formula & symmetry & case & method & calculated smallest direct gap [eV] \\
\hline
InGa$_{4}$AsSb$_{4}$ & Cm, No. 8 & - & DFT-HSE06 & 0.442 \\
In$_{2}$HfCl$_{2}$Br$_{4}$ & C2/m, No. 12 & (001) surface plane, film 11.9 angstroms in thickness & HISS+SOC & 4.248 \\